| compound | system | functional | remark | log10 of the reaction probability per collision from the gas (300 °C, if the layer doesn't block it) |
|---|---|---|---|---|
| CH3CH2I* → C2H5* + I* on Ru(0001) precovered with 1.3 cod nm⁻² | 1.59 nm² cell, cod: 1,5-cyclooctadiene | harmonic transition-state theory on RPBE//rev-vdW-DF2 | any barrier to entering the layer is left out; further bonds break past the saddle | -3.0 |
| reaction MoHCp(CO)3* → MoH(cyclo[CCHCHCHCH])(CO)3* + H* on Mo(110) precovered with 1.7 (Cp) per nm² | surface cell area 1.75 nm² | harmonic transition-state theory on rev-vdW-DF2 | this method missed its lab check on clean surfaces' barriers; the barrier may be too high, as the path starts above the reactants' lowest state; may be too fast, as any rise to the separated fragments isn't counted | 0.0 |